α-SiO2 (cristobalite) (101) functionalized with 4.9 NH2 groups per nm², etch step (*O)3SiF + H2O(g) → (*O)2SiF(OH) + *OH (H2O breaking the Si-O back bond), 1.63 nm² cell by RPBE//r2SCAN+rVV10 (remark: not checked against measurements; the surface is metastable, as it has a lower form) => energy change on adsorption of the intact reactant (negative if bound) -0.22 eV, energy of reaction (infinitely separated reactants to product) 0.26 eV
Pca2_1 HfO2 (001) slab in vacuum (2 cation layers), polar axis c, with 2 H2O taken up on each face per 26 Å² cell by r2SCAN+rVV10 (remark: not checked against measurements; it may have no barrier to the lower form; sensitive to the arrangement of H; only metastable; the k-mesh can miss a band edge) => surface ionization energy at the positive end of the polarization 5.37 eV, ionization potential (IP) of the negative polar face 5.76 eV, electron affinity (EA) on the face with positive polarisation charge 0.71 eV, EA (negative polar face) 1.10 eV, calculated electronic band gap (counting any surface states) 4.65 eV